## Ti2SO [Imm2], -1% uniaxial strain along [100]
DFT-PBEsol results
lattice constant a: 2.956 Å
unit-cell parameter b: 6.119 Å
lattice parameter c: 5.343 Å
density: 4.941 g/cc
average nearest-neighbor distance: 2.225 Å
minimum first-shell distance around O: 2.183 Å

## W3MoO12 [Pmm2], -1.5% uniaxial strain along [001]
DFT-PBEsol results
remark: doubtful
mh* (harmonic average over directions): 1.646 m₀

## Ti2TaC2Si [#186], under biaxial strain of +0.75% in the (0001) plane
DFT-PBE results
remark: doubtful
strain-induced change in total energy: 1.425 meV atom⁻¹

## TaMo3 intermetallic [#166]
PET-OMAD-S (machine-learned potential) results
enthalpy of formation: -0.08 eV/atom

## Zr2TiN3 (zirconium titanium nitride) [#10]
PET-OMAD-S (machine-learned potential) results
wavenumber of the lowest-lying optical phonon at the Brillouin zone centre (negative if imaginary): 143.1 cm^-1

## BaPbZr2O6 (barium lead zirconium oxide) [#121]
MACE-MPA-0 (machine-learned potential) results
remark: without LO-TO splitting
maximum zone-center phonon frequency (no LO-TO splitting): 743 cm^-1

## GaB2N3 [#63], cell parameters taken from AlB2N3
TPSS results
conduction-band effective mass: 0.49 m₀

## tetragonal PbTiO3 [P4mm], at 8 GPa
GW (G0W0 from PBE) results
calculated minimum direct band gap: 3.353 eV

## Ta2TiN3 (tantalum titanium nitride) [#187], at 4 gigapascals
DFT-PBE results
cell volume per atom: 10.5 Å3/atom

## β-molybdenum digermanide
DFT-PBEsol results
electronic density of states near the Fermi level (within about 0.2 eV): 0.237 states/eV per atom
average Fermi velocity: 4.005 10⁵ m/s
ΔE relative to Pnma: 7.93 meV atom⁻¹

## Sc2InN3 (scandium indium nitride) [#164], at 1.5 gigapascals
DFT-PBE results
remark: without LO-TO splitting
maximum zone-center phonon frequency (no LO-TO splitting): 607 cm^-1

## ferroelectric lithium tantalate [#161]
DFT-PBEsol results
remark: doubtful
mh* (harmonic average over directions): 1.830 m₀